Simulation summary

Calculations on Ag6NiRh2Au3 [Cmmm] with AM05 (remark: doubtful: it includes the strain energy of another functional's geometry) yield an Ag2NiAu–Ag2RhAu mixing energy (P4/mmm endmembers as reference) of 7.366 meV/atom.